First-principles data

- trigonal B2NaO6Rb2Sc [P-3m1, #164]: HSE06, of the electrons alone, at long wavelengths optical anisotropy Δn 0.109, RI 1.698
- InTeBr [P21/c]: r2SCAN, of the electrons alone, at long wavelengths optical anisotropy Δn 0.393, RI 2.412
- orthorhombic O2Sn [Pnma, #62]: r2SCAN, of the electrons alone optical anisotropy Δn 0.190, RI 1.962 [observed: O2Sn (P42/mnm): refractive index 1.997 (at 589 nm); O2Sn (cassiterite, P42/mnm): size of the birefringence 0.098 (at 589 nm)]
- trigonal CsO4STl [P-3m1, #164]: r2SCAN, of the electrons alone, at long wavelengths optical anisotropy Δn 0.001, RI 1.741